First-principles data

* triclinic LiPuH2Cl8 (space group P-1, #2): r2SCAN+rVV10 normalized first moment of the occupied Cl 3p projected density of states about the VBM -1.46 eV
* orthorhombic La2CuGaS5 (space group Cmc2_1, #36): DFT-r2SCAN normalized first moment of the occupied Ga 4s projected density of states about the VBM -7.92 eV, 4p orbital population per Ga atom (occupied states) 1.7, 3p orbital population per S atom (occupied states) 4.7, normalized first moment of the occupied S 3p projected density of states about the VBM -2.81 eV
* monoclinic Ag2CdGeTe2Se2 (space group C2, #5): r2SCAN+rVV10 normalized first moment of the occupied Se 4p projected density of states about the VBM -3.11 eV
* triclinic Rb2KPaI8 (space group P-1, #2): r2SCAN+rVV10 normalized first moment of the occupied Pa 5f projected density of states about the VBM -1.47 eV, 5p orbital population per I atom (occupied states) 5.3, normalized first moment of the occupied I 5p projected density of states about the VBM -1.49 eV